Compound & Method & TS Si···Cl distance (bond cleavage) [angstrom] & Absolute value of the transition-state imaginary frequency, frozen slab [1/cm] & net charge on the adsorbate at the saddle point (Bader partitioning) [e] & ΔE$_{ZPE}$‡ for the forward reaction [eV] \\
\hline
SiCl$_{3}$CH$_{3}$* → SiCl$_{2}$CH$_{3}$* + Cl* on the Ni/Si-terminated NiSi(010) surface (lattice parameters b < a < c) & rev-vdW-DF2 & 2.33 & 123 & -0.35 & -0.03 \\